Calculated properties

We ran r²SCAN ΔSCF on the O atom (of those within 4 Å) whose 1s level changes most at interstitial H (charge -1) in low-density amorphous InGaZnO4 (5.24 g/cm³) (remark: not checked against measurements; a learned potential made the glass; without the cell's charged background, about 0.2 eV higher per unit of positive charge; some sites aren't minima in HSE06; some sites include a lasting rearrangement of the glass; most sites probably have a lower form) and found that its O 1s ⟨ΔEb⟩ over the 4 sites with bonds to 1 In, 1 Ga and 1 Zn (zero at the mean O binding energy of the film without defects) is -0.43 eV and its O 1s ⟨ΔEb⟩ over the 3 sites with bonds to 1 In, 1 Ga and 2 Zn (zero at the mean O binding energy of the film without defects) is -0.29 eV.